Computed values

compound; symmetry; theory; v_t (polycrystal) [km/s]; θ_D from the mean sound velocity [K]
cubic Mg1 S4 Zn3; P-43m; DFT-PBEsol; 2.772; 340.8
cadmium dolomite (MgCdC2O6); -; DFT-PBEsol; 3.453; 528.0